Simulation summary

tetragonal Y2AuZn (#123) / r2SCAN+SOC / N(E) within ~0.4 eV of E_F: 0.600 states/eV per atom
monoclinic FePt5 (#12) / r²SCAN / N(E) within ~0.4 eV of E_F: 0.867 states/eV per atom / largest local magnetic moment (spin contribution): 3.503 μ_B
tetragonal In3Sn4 (#139) / r²SCAN / N(E) within ~0.4 eV of E_F: 0.473 states/eV per atom
rhombohedral Pb2ZrNbO6 (#160), Ga_Pb defect (site 1 of 2), 1 out of 8 / optB88-vdW / N(E) within ~0.4 eV of E_F: 0.305 states/eV per atom
tetragonal Pt4CoCuAl6 (#139) / r²SCAN / N(E) within ~0.4 eV of E_F: 0.339 states/eV per atom
Mg2IrAl3 (P63/mmc), neutral Ir-on-Al antisite, 36-atom cell / OFR2 / N(E) within ~0.4 eV of E_F: 0.398 states/eV per atom
cubic Y2PdGa (#225), neutral Pd_Y defect, supercell of 32 atoms / HSE / N(E) within ~0.4 eV of E_F: 0.505 states/eV per atom
tetragonal Ti3RuPd4 (#123), neutral O_i defect, supercell of 32 atoms / SOGGA / N(E) within ~0.4 eV of E_F: 0.578 states/eV per atom
tetragonal Sr2IrCu3Ga4 (#115), neutral Xe_i defect, supercell of 30 atoms / r²SCAN / N(E) within ~0.4 eV of E_F: 0.407 states/eV per atom
orthorhombic Mg14AlSn (#38) / r2SCAN-L (remark: doubtful) / N(E) within ~0.4 eV of E_F: 0.382 states/eV per atom
cubic Sr3LaFe4O12 (#229), neutral V_O defect, supercell of 40 atoms / BEEF-vdW / N(E) within ~0.4 eV of E_F: 0.366 states/eV per atom / spin polarization near the Fermi level: -45.08 % / largest local magnetic moment (spin contribution): 3.003 μ_B
cubic FeCo2Ge (#225) / GGA-PBEsol / N(E) within ~0.4 eV of E_F: 1.171 states/eV per atom / spin polarization near the Fermi level: -69.26 % / largest local magnetic moment (spin contribution): 2.730 μ_B / spin-orbit-induced magnetic anisotropy energy (positive for an easy axis): 0.000 meV/atom / magnetocrystalline anisotropy constant K (K > 0 for an easy axis): 0.000 MJ/m³ / M_orb for the most magnetic atomic species: 0.070 μ_B